DFT results

DFT-PBEsol run on amorphous SiO₂ surface model (OH coverage = 4.1 nm⁻²), band of the Si-O stretch of O bonded to Hf and Si (one mode per cell) at the reacting site before the step O-H* + O-Hf(OH)3* → (O)2Hf(OH)2* + H2O (earlier: HfCl4 binds at O-H and loses Cl as HCl, then H2O replaces the grafted group's Cl with OH, releasing HCl (three times)), supercell cross-section 1.5 nm² (remark: not checked against measurements; one small patch, and a learned potential made the glass) finished: infrared intensity (per cell, field normal to the surface) = 230 km/mol
r2SCAN+rVV10 run on otherwise H-terminated Si(110), band of the umbrella of GeH3 bonded to Ge (one mode per cell) at the reacting site after the step Ge2H6(g) → Ge2H5* + H* (at two bonded surface atoms (bare Si and bare Si)), supercell cross-section 1.3 nm² (remark: not checked against measurements; the product may have lower forms) finished: infrared intensity (per cell, field normal to the surface) = 52 km/mol
DFT-PBEsol run on β-phase Si₃N₄ (0001) surface with areal densities of 6.0 NH₂/nm² and 6.0 NH/nm², band of the wag of NH2 bonded to Hf and Si (mixed with the rock of NH2 bonded to Si; the 3rd highest in wavenumber of 4 such; one mode per cell) at the reacting site after the step N-H* + HfBr4 → N-HfBr3* + HBr, supercell cross-section 1.5 nm² (remark: not checked against measurements; the product may have lower forms; rough, from few k-points) finished: infrared intensity (per cell, summed over both in-plane directions) = 290 km/mol
r2SCAN+rVV10 run on amorphous InGaZnO₄ surface model (OH coverage = 6.9 nm⁻²), band of the antisymmetric Sn-C stretch of CH3 bonded to Sn (2 modes per cell) at the reacting site before the step O-SnMe3* + H2O → O-SnMe2(OH)* + CH4 (earlier: SnMe4 binds at O-H and loses Me as CH4), supercell cross-section 1.2 nm² (remark: not checked against measurements; one small patch, and a learned potential made the glass) finished: infrared intensity (per cell, field normal to the surface) = 5.4 km/mol